Computed values

formula & space group & functional & result \\
\hline
tetragonal Fe3Ni12Ge & P4/mmm & r²SCAN & Ge 4p orbital occupancy per atom 3.2; DOS-weighted average of E − E_F over occupied Ge 4p states -5.03 eV \\
orthorhombic ordered Hf2.5Zr2.5Sn3 & Amm2 & r²SCAN & Sn 5p orbital occupancy per atom 3.0; DOS-weighted average of E − E_F over occupied Sn 5p states -2.99 eV \\
La6AgSn & I4/mmm & r²SCAN & Sn 5s orbital occupancy per atom 1.3; DOS-weighted average of E − E_F over occupied Sn 5s states -7.31 eV; Sn 5p orbital occupancy per atom 2.7; DOS-weighted average of E − E_F over occupied Sn 5p states -2.04 eV \\
TiCo3H & Pm-3m & r²SCAN & Ti 3d orbital occupancy per atom 2.9; DOS-weighted average of E − E_F over occupied Ti 3d states -2.47 eV; Co 3d orbital occupancy per atom 7.9; DOS-weighted average of E − E_F over occupied Co 3d states -2.06 eV; H 1s orbital occupancy per atom 1.2; DOS-weighted average of E − E_F over occupied H 1s states -8.58 eV \\
SrMg4In4 & P42/nmc & r²SCAN & In 5s orbital occupancy per atom 1.5; DOS-weighted average of E − E_F over occupied In 5s states -5.56 eV; In 5p orbital occupancy per atom 3.0; DOS-weighted average of E − E_F over occupied In 5p states -2.29 eV \\
monoclinic BaSr4Pd & C2/m & r²SCAN & Ba 5p orbital occupancy per atom 6.0; DOS-weighted average of E − E_F over occupied Ba 5p states -14.70 eV; Pd 4d orbital occupancy per atom 9.7; DOS-weighted average of E − E_F over occupied Pd 4d states -2.77 eV \\
monoclinic Ba2Ir2Sn2B & C2/m & r²SCAN & Ba 5p orbital occupancy per atom 6.0; DOS-weighted average of E − E_F over occupied Ba 5p states -13.71 eV; Ir 5d orbital occupancy per atom 8.1; DOS-weighted average of E − E_F over occupied Ir 5d states -2.94 eV; Sn 5s orbital occupancy per atom 1.6; DOS-weighted average of E − E_F over occupied Sn 5s states -7.46 eV \\
SnGeO3 & R-3 & r2SCAN+rVV10 & Ge 4p orbital occupancy per atom 0.9; occupied Ge 4p band center relative to the valence band maximum -6.13 eV; O 2p orbital occupancy per atom 5.0; occupied O 2p band center relative to the valence band maximum -4.45 eV \\
monoclinic C5H13NO7 & P2_1 & r2SCAN+rVV10 & N 2p orbital occupancy per atom 4.1; occupied N 2p band center relative to the valence band maximum -7.00 eV \\
orthorhombic CsTaB2O6 & Pmn2_1 & r²SCAN & O 2p orbital occupancy per atom 4.9; occupied O 2p band center relative to the valence band maximum -2.69 eV \\
tetragonal CmTeF & P4/nmm & r²SCAN & Te 5p orbital occupancy per atom 4.4; occupied Te 5p band center relative to the valence band maximum -2.11 eV; F 2p orbital occupancy per atom 5.5; occupied F 2p band center relative to the valence band maximum -6.73 eV \\
Ba5Pu2O12 & P-1 & r2SCAN+U & O 2p orbital occupancy per atom 4.8; occupied O 2p band center relative to the valence band maximum -1.62 eV \\
trigonal LaMg5Sb4 & P-3m1 & r2SCAN+rVV10 & Sb 5p orbital occupancy per atom 4.7; DOS-weighted average of E − E_F over occupied Sb 5p states -3.39 eV \\
hexagonal Y12Mn5C15 & P-62m & r²SCAN & Y 4d orbital occupancy per atom 1.9; DOS-weighted average of E − E_F over occupied Y 4d states -3.13 eV; Mn 3d orbital occupancy per atom 5.7; DOS-weighted average of E − E_F over occupied Mn 3d states -2.65 eV; C 2p orbital occupancy per atom 3.3; DOS-weighted average of E − E_F over occupied C 2p states -3.56 eV \\
(C2H10N2)Br2 & C2/m & r2SCAN+rVV10 & C 2p orbital occupancy per atom 2.9; occupied C 2p band center relative to the valence band maximum -5.42 eV; H 1s orbital occupancy per atom 0.6; occupied H 1s band center relative to the valence band maximum -6.24 eV; N 2p orbital occupancy per atom 3.9; occupied N 2p band center relative to the valence band maximum -7.55 eV \\
orthorhombic Gd5Pt2In4 & Pbam & r²SCAN & Gd 5d orbital occupancy per atom 2.1; DOS-weighted average of E − E_F over occupied Gd 5d states -2.27 eV; Gd 4f orbital occupancy per atom 7.0; DOS-weighted average of E − E_F over occupied Gd 4f states -5.42 eV; Pt 5d orbital occupancy per atom 8.9; DOS-weighted average of E − E_F over occupied Pt 5d states -3.55 eV \\
rhombohedral Y16Mg3Ni4Al & R3m & r²SCAN & Y 4d orbital occupancy per atom 2.1; DOS-weighted average of E − E_F over occupied Y 4d states -1.28 eV; Ni 3d orbital occupancy per atom 8.9; DOS-weighted average of E − E_F over occupied Ni 3d states -2.05 eV; Al 3p orbital occupancy per atom 2.9; DOS-weighted average of E − E_F over occupied Al 3p states -1.76 eV \\
monoclinic PbGa2UBr8 & P2/m & r2SCAN+U & Pb 6s orbital occupancy per atom 2.0; occupied Pb 6s band center relative to the valence band maximum -7.24 eV; Pb 6p orbital occupancy per atom 1.3; Ga 4s orbital occupancy per atom 1.9; occupied Ga 4s band center relative to the valence band maximum -2.99 eV; Ga 4p orbital occupancy per atom 0.9 \\
monoclinic C16Cl6F4 & P2_1/c & r2SCAN+rVV10 & C 2p orbital occupancy per atom 2.4; occupied C 2p band center relative to the valence band maximum -5.88 eV; Cl 3p orbital occupancy per atom 5.0; occupied Cl 3p band center relative to the valence band maximum -3.73 eV; F 2p orbital occupancy per atom 5.1; occupied F 2p band center relative to the valence band maximum -6.71 eV \\
SrY2Zn3 & P4/mmm & r²SCAN & Y 4d orbital occupancy per atom 2.6; DOS-weighted average of E − E_F over occupied Y 4d states -1.66 eV; Zn 3d orbital occupancy per atom 10; DOS-weighted average of E − E_F over occupied Zn 3d states -7.19 eV \\
hexagonal Ba2Pd3In6 & P-62m & r²SCAN & In 5p orbital occupancy per atom 2.1; DOS-weighted average of E − E_F over occupied In 5p states -2.68 eV \\
trigonal TiNb3V8 & P3m1 & r²SCAN & Ti 3d orbital occupancy per atom 2.8; DOS-weighted average of E − E_F over occupied Ti 3d states -0.95 eV; Nb 4d orbital occupancy per atom 4.3; DOS-weighted average of E − E_F over occupied Nb 4d states -1.49 eV; V 3d orbital occupancy per atom 4.0; DOS-weighted average of E − E_F over occupied V 3d states -1.23 eV \\
Ta12Sn3Bi & Pmmm & r²SCAN & Bi 6s orbital occupancy per atom 1.5; DOS-weighted average of E − E_F over occupied Bi 6s states -12.49 eV; Bi 6p orbital occupancy per atom 3.4; DOS-weighted average of E − E_F over occupied Bi 6p states -4.50 eV \\
tetragonal Ca5Au4Ge & P4/mmm & r²SCAN & Au 5d orbital occupancy per atom 9.9; DOS-weighted average of E − E_F over occupied Au 5d states -4.73 eV; Ge 4s orbital occupancy per atom 1.8; DOS-weighted average of E − E_F over occupied Ge 4s states -8.00 eV; Ge 4p orbital occupancy per atom 3.6; DOS-weighted average of E − E_F over occupied Ge 4p states -1.75 eV \\
SrAg3In6 & P21/m & r²SCAN & Ag 4d orbital occupancy per atom 9.8; DOS-weighted average of E − E_F over occupied Ag 4d states -5.16 eV; In 5s orbital occupancy per atom 1.3; DOS-weighted average of E − E_F over occupied In 5s states -5.36 eV; In 5p orbital occupancy per atom 2.2; DOS-weighted average of E − E_F over occupied In 5p states -3.02 eV \\
triclinic C14H12BrN5O2 & P-1 & r2SCAN+rVV10 & N 2p orbital occupancy per atom 3.5; occupied N 2p band center relative to the valence band maximum -5.46 eV; Br 4p orbital occupancy per atom 5.7; occupied Br 4p band center relative to the valence band maximum -0.64 eV \\
monoclinic LaZnFeSnO6 & Pc & r2SCAN+U & La 5d orbital occupancy per atom 1.2; occupied La 5d band center relative to the valence band maximum -2.74 eV; La 4f orbital occupancy per atom 0.2; occupied La 4f band center relative to the valence band maximum -1.77 eV; Zn 3d orbital occupancy per atom 9.9; occupied Zn 3d band center relative to the valence band maximum -4.67 eV \\
tetragonal Ti2TaPt & P4_2/mmc & r²SCAN & Ti 3d orbital occupancy per atom 2.9; DOS-weighted average of E − E_F over occupied Ti 3d states -1.45 eV; Ta 5d orbital occupancy per atom 4.1; DOS-weighted average of E − E_F over occupied Ta 5d states -2.25 eV; Pt 5d orbital occupancy per atom 8.8; DOS-weighted average of E − E_F over occupied Pt 5d states -4.30 eV \\
trigonal GaSiSe3 & P-31m & r2SCAN+rVV10 & Ga 4s orbital occupancy per atom 1.1; occupied Ga 4s band center relative to the valence band maximum -6.41 eV; Ga 4p orbital occupancy per atom 1.7; Si 3p orbital occupancy per atom 2.4; Se 4p orbital occupancy per atom 4.4; occupied Se 4p band center relative to the valence band maximum -2.54 eV \\
cubic PtInBi & F-43m & r²SCAN & Pt 5d orbital occupancy per atom 9.1; DOS-weighted average of E − E_F over occupied Pt 5d states -3.65 eV; In 5s orbital occupancy per atom 1.3; DOS-weighted average of E − E_F over occupied In 5s states -5.75 eV; In 5p orbital occupancy per atom 1.8; Bi 6s orbital occupancy per atom 1.7 \\
TbCuPb & P63mc & r²SCAN & Pb 6p orbital occupancy per atom 3.2; DOS-weighted average of E − E_F over occupied Pb 6p states -2.68 eV \\
Sc6FeP2 & Pmc21 & r²SCAN & Sc 3d orbital occupancy per atom 1.9; DOS-weighted average of E − E_F over occupied Sc 3d states -1.83 eV; Fe 3d orbital occupancy per atom 6.8; DOS-weighted average of E − E_F over occupied Fe 3d states -2.41 eV; P 3p orbital occupancy per atom 4.2; DOS-weighted average of E − E_F over occupied P 3p states -3.80 eV \\